Simulation summary

Crystal; System; Theory; Remark; Result
vitreous SiO2; one H2O molecule, at the bottleneck in one periodic cell, closest contact 1.86 Å between H of the gas and O of the glass, opening centred 2.48 Å from the nearest atom of the undisturbed structure; transition-state theory on r²SCAN+rVV10; "this method missed its lab check on average over such films; a learned potential made the glass; may hold only below about 10^5 Pa; the gas only turns or shifts at the saddle; the barrier is only a lower bound for its path; one of the path's saddles is unconfirmed, so the barrier may be too low; the top is approximate, as no saddle converged; uncertain by an order of magnitude or more; a real film may be far more permeable"; cell-specific log10 permeability (mol/(m s Pa), dilute gas, T = 25 °C) -12.3
amorphous Si42C10O64 cell representing H-free SiOC with 9 at.% C; one He atom, at one supercell's bottleneck, ringed by 9 Si and 9 O atoms and centred 2.43 Å from the nearest atom of the empty host, with a closest He–O contact of 2.46 Å; transition-state theory on r²SCAN+rVV10; "not checked against measurements; the glass is a bond-switching model; uncertain by an order of magnitude or more; a real film may be far more permeable"; "cell-specific log10 permeability (mol/(m s Pa), dilute gas, T = 25 °C) -14.3; cell-specific log10 permeability (mol/(m s Pa), dilute gas, T = 200 °C) -13.8; cell-specific log10 permeability (mol/(m s Pa), dilute gas, T = 400 °C) -13.5; cell-specific log10 permeability (mol/(m s Pa), dilute gas, T = 900 °C) -13.2"
organosilicate glass (SiCOH) with one methyl group to each Si (modelled as Si22C22O33H66); one Ne atom, at one cell's bottleneck, centred 1.56 Å from the nearest atom of the undisturbed glass, closest contact Ne to H 2.48 Å; transition-state theory on r²SCAN+rVV10; "not checked against measurements; the glass is a bond-switching model; uncertain by an order of magnitude or more; a real film may be far more permeable"; "cell-specific log10 permeability (mol/(m s Pa), dilute gas, T = 25 °C) -13.7; cell-specific log10 permeability (mol/(m s Pa), dilute gas, T = 200 °C) -13.5; cell-specific log10 permeability (mol/(m s Pa), dilute gas, T = 400 °C) -13.4"
porous organosilica glass (SiCOH) with Me/Si = 2/3 (simulation cell: Si27C18O45H54); one HF molecule; transition-state theory on r²SCAN+rVV10; "not checked against measurements; the glass is a bond-switching model; uncertain by an order of magnitude or more; a real film may be far more permeable; in some cells the top is approximate, as no saddle converged, or a lower path may be missing, or one of the path's saddles is unconfirmed, so the barrier may be too low"; "log10 P (P in mol m⁻¹ s⁻¹ Pa⁻¹, dilute gas, 200 °C, median of 5 cells) -11.2; log10 P (P in mol m⁻¹ s⁻¹ Pa⁻¹, dilute gas, 400 °C, median of 5 cells) -11.7"
organosilica glass (SiCOH) with Si:CH3 = 3:1 (model composition Si30C10O55H30); one HF molecule, in the ring of 10 Si and 10 O atoms forming one cell's bottleneck, centred 2.62 Å from the nearest atom of the undisturbed network, closest approach 2.14 Å (H to H); transition-state theory on r²SCAN+rVV10; "not checked against measurements; the glass is a bond-switching model; may hold only below about 10^3 Pa; uncertain by an order of magnitude or more; a real film may be far more permeable"; cell-specific log10 permeability (mol/(m s Pa), dilute gas, T = 25 °C) -9.8
vitreous Si4O5N2; one Ne atom; transition-state theory on PBE0-D3(BJ) on r²SCAN+rVV10 geometries; "not checked against measurements; a learned potential made the glass; uncertain by an order of magnitude or more; a real film may be far more permeable; in some cells the top is approximate, as no saddle converged, or the barrier is only a lower bound for its path"; "log10 P (P in mol m⁻¹ s⁻¹ Pa⁻¹, dilute gas, 25 °C, median of 5 cells) -27.8; log10 P (P in mol m⁻¹ s⁻¹ Pa⁻¹, dilute gas, 200 °C, median of 5 cells) -22.5; log10 P (P in mol m⁻¹ s⁻¹ Pa⁻¹, dilute gas, 400 °C, median of 5 cells) -19.8; log10 P (P in mol m⁻¹ s⁻¹ Pa⁻¹, dilute gas, 900 °C, median of 5 cells) -17.1"
hydrogenated amorphous silicon, with 10% H (modelled as H12Si108); one H2O molecule, at one cell's bottleneck, in a ring of 8 Si atoms, centred 1.77 Å from the nearest atom of the undisturbed glass, closest contact O to Si 1.91 Å; transition-state theory on r²SCAN+rVV10; "not checked against measurements; a learned potential made the glass; bonds of the glass change; may hold only below about 10^4 Pa; for the intact gas, which may also react with the glass; a lower path may be missing; uncertain by an order of magnitude or more; a real film may be far more permeable"; cell-specific log10 permeability (mol/(m s Pa), dilute gas, T = 25 °C) -59.9
phosphosilicate glass with one P to eight Si (modelled as Si32P4O74); one Ne atom, at one cell's bottleneck, in a ring of 9 Si, 1 P and 10 O atoms, centred 2.21 Å from the nearest atom of the undisturbed glass, closest contact Ne to O 2.49 Å; transition-state theory on r²SCAN+rVV10; "not checked against measurements; the glass is a bond-switching model; uncertain by an order of magnitude or more; a real film may be far more permeable"; "cell-specific log10 permeability (mol/(m s Pa), dilute gas, T = 25 °C) -18.4; cell-specific log10 permeability (mol/(m s Pa), dilute gas, T = 200 °C) -16.7; cell-specific log10 permeability (mol/(m s Pa), dilute gas, T = 400 °C) -15.8; cell-specific log10 permeability (mol/(m s Pa), dilute gas, T = 900 °C) -14.9"
hydrogenated amorphous carbon (a-C:H) with 36% H (modelled as C96H54); one triplet O2 molecule; transition-state theory on rev-vdW-DF2 on r²SCAN+rVV10 geometries; "not checked against measurements; the glass is a bond-switching model; the search can miss sites where the gas takes an electron or reacts; may hold only below about 10^5 Pa; uncertain by an order of magnitude or more; a real film may be far more permeable; in some cells a lower path may be missing, or another electronic state may be lower, or the top is approximate, as no saddle converged"; log10 P (P in mol m⁻¹ s⁻¹ Pa⁻¹, dilute gas, 25 °C, median of 5 cells) -37.3
bridged organosilica glass (SiCOH) with 25% CH2 and 75% O bridges (simulated as Si32C16O48H32); one Ar atom, at the bottleneck in one periodic cell, closest contact 2.33 Å between Ar of the gas and H of the glass, opening centred 1.65 Å from the nearest atom of the undisturbed structure; transition-state theory on r²SCAN+rVV10; "not checked against measurements; the glass is a bond-switching model; uncertain by an order of magnitude or more; a real film may be far more permeable"; "cell-specific log10 permeability (mol/(m s Pa), dilute gas, T = 200 °C) -17.3; cell-specific log10 permeability (mol/(m s Pa), dilute gas, T = 400 °C) -16.3"
amorphous SiBCN (hydrogen content 8 at.%, cell composition Si28B24N54C8H10); one Kr atom, at one cell's bottleneck, in a ring of 5 Si, 2 B, 2 C and 5 N atoms, centred 1.85 Å from the nearest atom of the undisturbed glass, closest contact Kr to B 2.52 Å; transition-state theory on r²SCAN+rVV10; "not checked against measurements; the glass is a bond-switching model; uncertain by an order of magnitude or more; a real film may be far more permeable"; "cell-specific log10 permeability (mol/(m s Pa), dilute gas, T = 200 °C) -36.1; cell-specific log10 permeability (mol/(m s Pa), dilute gas, T = 400 °C) -29.6"
amorphous SiO2 with one OH group to six Si (modelled as Si36O75H6); one Kr atom; transition-state theory on rev-vdW-DF2 on r²SCAN+rVV10 geometries; "not checked against measurements; the glass is a bond-switching model; uncertain by an order of magnitude or more; a real film may be far more permeable"; "log10 P (P in mol m⁻¹ s⁻¹ Pa⁻¹, dilute gas, 200 °C, median of 5 cells) -29.5; log10 P (P in mol m⁻¹ s⁻¹ Pa⁻¹, dilute gas, 400 °C, median of 5 cells) -25.0"
hydrogenated a-SiCN containing 39 atom % H (Si36N22C28H54 supercell); one CO2 molecule; transition-state theory on PBE0-D3(BJ) on r²SCAN+rVV10 geometries; "not checked against measurements; the glass is a bond-switching model; for the intact gas, which may also react with the glass; uncertain by an order of magnitude or more; a real film may be far more permeable; in some cells the top is approximate, as no saddle converged"; "log10 P (P in mol m⁻¹ s⁻¹ Pa⁻¹, dilute gas, 200 °C, median of 5 cells) -18.2; log10 P (P in mol m⁻¹ s⁻¹ Pa⁻¹, dilute gas, 400 °C, median of 5 cells) -17.2"
amorphous Al2O3; one H2O molecule; transition-state theory on r²SCAN+rVV10; "not checked against measurements; a learned potential made the glass; may hold only below about 10^-6 Pa; for the intact gas, which may also react with the glass; may be too low, as a cell with no path isn't counted; uncertain by an order of magnitude or more; a real film may be far more permeable; in some cells the gas reacts beyond the saddle, or a lower path may be missing"; log10 of the permeability in mol/(m s Pa) (dilute gas, 25 °C, median from one cell) -51.8
hydrogenated amorphous silicon carbide (SiC:H) with 42% H (modelled as Si40C44H60); one CH4 molecule, at one cell's bottleneck, centred 1.55 Å from the nearest atom of the undisturbed glass, closest contact H to H 1.59 Å; transition-state theory on r²SCAN+rVV10; "not checked against measurements; the glass is a bond-switching model; uncertain by an order of magnitude or more; a real film may be far more permeable"; "cell-specific log10 permeability (mol/(m s Pa), dilute gas, T = 25 °C) -44.7; cell-specific log10 permeability (mol/(m s Pa), dilute gas, T = 200 °C) -33.9; cell-specific log10 permeability (mol/(m s Pa), dilute gas, T = 400 °C) -28.3"
fluorosilicate glass (SiOF) with 7% F (modelled as Si36F8O68); one NH3 molecule, at one cell's bottleneck, in a ring of 8 Si and 8 O atoms, centred 2.28 Å from the nearest atom of the undisturbed glass, closest contact H to O 2.07 Å; transition-state theory on r²SCAN+rVV10; "not checked against measurements; the glass is a bond-switching model; uncertain by an order of magnitude or more; a real film may be far more permeable"; "cell-specific log10 permeability (mol/(m s Pa), dilute gas, T = 200 °C) -17.1; cell-specific log10 permeability (mol/(m s Pa), dilute gas, T = 400 °C) -16.4; cell-specific log10 permeability (mol/(m s Pa), dilute gas, T = 900 °C) -15.6"